According to optB88-vdW, a nanosheet of ordered WS0.5Se1.5 [Pmc2_1] (1 monolayer) (remark: doubtful) has a conduction band minimum below the vacuum level of 3.98 eV.

According to DFT (PBEsol), GeSi2 (11-20) [P3m1] (7.8-Å-thick slab passivated with hydrogen) has a conduction band minimum below the vacuum level of 3.49 eV.

According to PBE+D4, MgHg2S2Se (11-20) [P3m1] (6.4 Å thick film) has a conduction band minimum below the vacuum level of 4.46 eV.

At the hybrid DFT (HSE06) level, c-Si (111) (6.3-Å-thick slab passivated with hydrogen) shows a conduction band minimum below the vacuum level of 3.23 eV.

According to r2SCAN+D3(BJ), a nanosheet of MgCd2Cl6 [P-31m] (3 monolayers) has a conduction band minimum below the vacuum level of 3.70 eV.

According to PBEsol+D3, ordered Ga0.8Al0.2Sb (11-20) [R3m] (8.8 Å thick film) has a conduction band minimum below the vacuum level of 3.86 eV.

According to DFT (PBE), the (100) surface of rutile TiO2 [P42/mnm] (11.6 Å film) has a conduction band minimum below the vacuum level of 5.58 eV. In experiments on TiO2 (rutile, P42/mnm), the electron affinity is 3.9 eV (approximate).

At the HSE06@PBE level, a nanosheet of ordered GeSe0.5Te0.5 [Pmc2_1] (2 monolayers) (remark: doubtful: the cells may differ in a second way, such as a distortion that only some of them made, so their differences needn't come from the stated change) shows a conduction band minimum below the vacuum level of 3.39 eV.

At the PBE+D3(BJ) level, a nanosheet of Hg2SiO4 [Fddd] (2 monolayers) shows a conduction band minimum below the vacuum level of 4.00 eV.

According to PBE+D3, 2H-SiC (11-20) [P6_3mc] (4.6-Å-thick slab passivated with hydrogen) has a conduction band minimum below the vacuum level of 1.85 eV.

According to PBE+D3(BJ), a sheet of SnO [Pmn21] (2 layers) has a conduction band minimum below the vacuum level of 3.12 eV. Experimentally, SnO (P4/nmm) has an electron affinity of 3.8 eV (printed film about 4 nm thick, UPS).

At the DFT-LDA level, a sheet of ScSbTe3 [P2/m] (1 layer) shows a conduction band minimum below the vacuum level of 5.07 eV.

At the PBE0@PBE level, zincblende CdSe (110) (12.9 Å thick film) shows a conduction band minimum below the vacuum level of 3.97 eV. In experiments on CdSe (hexagonal, P63mc), the electron affinity is 4.95 eV.

According to DFT (PBE), a nanosheet of WSSe [P-3m1] (1 monolayer) (remark: doubtful) has a conduction band minimum below the vacuum level of 3.94 eV.

According to DFT (PBE), ZnSiN2 (11-20) [R-3m] (7.1 Å thick film) (remark: doubtful: the cell's symmetry or starting geometry may have kept it from a lower structure) has a conduction band minimum below the vacuum level of 4.40 eV.

According to PBE+D3(BJ), a nanosheet of BiSbSe2Te [R3m] (3 monolayers) has a conduction band minimum below the vacuum level of 4.76 eV.

At the DFT (r2SCAN) level, ZnAsS (010) [Pnma] (7.4 Å thick film) shows a conduction band minimum below the vacuum level of 4.50 eV.

At the DFT (PBEsol) level, the (110) surface of BeTe [F-43m] (7.9 Å film) shows a conduction band minimum below the vacuum level of 3.62 eV.

According to hybrid DFT (HSE06), a nanosheet of Ga3TeS2 has a conduction band minimum below the vacuum level of 3.67 eV.

According to PBE+SOC, Ga3P2As (010) [Imm2] (11.7 Å thick film) has a conduction band minimum below the vacuum level of 4.21 eV.

At the PBE+D3(BJ) level, a nanosheet of SnSSe [Pm] (1 monolayer) shows a conduction band minimum below the vacuum level of 5.23 eV.

At the DFT (PBE) level, a (11-20)-cut slab of AlN (about 8 Å thick, with indium in place of the outermost aluminum) shows a conduction band minimum below the vacuum level of 3.98 eV.

According to DFT (PBEsol), cinnabar HgTe (10-10) (6.5 Å thick film) has a conduction band minimum below the vacuum level of 4.43 eV. As measured, HgTe (F-43m) has an electron affinity of 5.5 eV.

According to DFT (PBE), ordered In0.5Ga0.5N (110) [I-42d] (5.1 Å thick film) has a conduction band minimum below the vacuum level of 4.55 eV.